First-principles data

Within LAK on r2SCAN geometries, an O atom (bonded to 1 In, 1 Ga and 1 Zn at 1.88 to 2.30 Å) in amorphous InGaZnO4 of low density (4.75 g/cm³) (defect-free, quenched sample 8) (remark: such values missed their lab check; a learned potential made the glass) is found to have a ¹⁷O quadrupole coupling C_Q (eQV_zz/h) of 4.82 MHz.